an O vacancy with added N near the interface of amorphous Al2O3 on amorphous InGaZnO4, 0.7 Å into the amorphous InGaZnO4 from interface 2 by hybrid DFT (HSE06) (remark: one site in one model; a metastable level; the glass itself may hold the carrier; includes a wider rearrangement of the stack; an unsure charge correction; this method missed its lab check) -> transition level above valence band of amorphous InGaZnO4 (+3/+2) 1.63 eV, transition level above valence band of amorphous InGaZnO4 (+2/+1) 0.77 eV
an O vacancy with added S near the interface of amorphous SiO2 on amorphous InGaZnO4 (model 2), 2.3 Å into the amorphous InGaZnO4 from interface 1 by DFT (r2SCAN) (remark: one site in one model; the glass itself may hold the carrier; includes a wider rearrangement of the stack; the same calculation in HSE06 missed its lab check) -> transition level above valence band of amorphous InGaZnO4 (+2/0) 0.63 eV